In3Ga3P5As (Pm, No. 6) by DFT (LDA) -> calculated widest gap near the Fermi level 0.255 eV, calculated gap between filled and empty levels 0.255 eV